Simulation summary

polar Pca2₁ HfO2 containing Mg on 6.25% of cation sites together with compensating O-site vacancies on 3.12% of O sites ((111) film at 0% biaxial strain, one quasi-random Hf30Mg2O62 cell, lowest unconstrained path found for polarization reversal in 32 formula units) was studied in HSE06 on r2SCAN+rVV10 geometries (remark: not checked against measurements), where its ferroelectric switching barrier equals 36.6 meV per formula unit.